First-principles data

We ran GGA-PBEsol on cadmium magnesium oxide (CdMg2O3) [P3m1, no. 156] and found that its computed Eg is 1.01 eV.
When Cs2KAc3Te6 [C2/m] is calculated with HSE06 hybrid DFT, the computed Eg is 2.58 eV.
When niobium copper nitride (Nb3CuN) [Pm-3m, no. 221] (same cell size and shape as Nb3AuN) is calculated with r²SCAN+D3(BJ)-ATM+SOC, the computed Eg is 0.00 eV.
We ran LAK on magnesium vanadium oxide (MgV2O6) [C2/m, no. 12] (remark: doubtful: this method may have relaxed the cell to another structure than the given one) and found that its computed Eg is 3.02 eV.
When Sr2PbO4-type Cd2SnO4 (+1.2% biaxial strain parallel to (100)) is calculated with evGW@r²SCAN, the computed Eg is 1.93 eV.
We ran HISS on scandium indium zirconium nitride (ScInZr2N4) [Cmmm, no. 65] and found that its computed Eg is 0.00 eV.
When barium cadmium oxide (BaCd2O3) [P-3m1, no. 164] (same cell size and shape as SrCd2O3) is calculated with HSE06 hybrid DFT, the computed Eg is 2.23 eV.
When ScI3 [R-3] (-3% biaxial strain in the (0001) plane) is calculated with DD-RSH-CAM, the computed Eg is 3.50 eV.
We ran HSE06 hybrid DFT on TeSe2 [R-3m, no. 166] and found that its computed Eg is 0.40 eV.
We ran r2SCAN meta-GGA on Li2SiS3 [Cmc21, no. 36] and found that its computed Eg is 3.47 eV.
When beryllium mercury zinc selenide (Be3Hg2ZnSe6) [P3m1, no. 156] (same cell size and shape as Be3Hg2ZnS6) is calculated with LC-ωPBE, the computed Eg is 5.79 eV.
When magnesium silver tin telluride (MgAg2SnTe4) [I-4, no. 82] is calculated with HSE06 hybrid DFT, the computed Eg is 1.07 eV.
We ran mTASK on magnesium nickel thorium nitride (MgNiTh2N4) [Pmm2, no. 25] (under +1.5% shear between [001] and [100]) and found that its computed Eg is 0.00 eV.
We ran vdW-DF3-opt2 on intermetallic YZrNi4Ga2 [P-6m2, no. 187] and found that its computed Eg is 0.00 eV.
We ran HISS on intermetallic Y4Zr [I4/m, no. 87] and found that its computed Eg is 0.00 eV.
We ran r2SCAN meta-GGA on Zn2AlPN4 [I-4, no. 82] and found that its computed Eg is 3.49 eV.
We ran HSE06 hybrid DFT on B2NP [P-4m2, no. 115] (+1.2% biaxial strain parallel to (110)) and found that its computed Eg is 2.15 eV.
We ran HSE06 hybrid DFT on silver mercury indium selenide (AgHg2InSe4) [I-42m, no. 121] (-2% biaxial strain parallel to (001)) and found that its computed Eg is 0.40 eV.
When Hf3S3Se2Te [P3m1, no. 156] is calculated with LDA (VWN), the computed Eg is 0.00 eV.
When BiSeCl [P3m1, no. 156] is calculated with rVV10, the computed Eg is 1.08 eV.
When yttrium silver selenide (YAgSe2) [P-421m, no. 113] is calculated with GGA-PBEsol, the computed Eg is 0.94 eV.
When Cs2PbBrI3 [Immm] (+1.6% biaxial strain in the (001) plane) is calculated with HSE06 hybrid DFT, the computed Eg is 2.55 eV.
When ZrTaSi2Te2 [Imma, no. 74] is calculated with HSE06+D3(BJ), the computed Eg is 0.00 eV.
When Mg2Zn3S4Te [R3m, no. 160] is calculated with AM05, the computed Eg is 0.25 eV.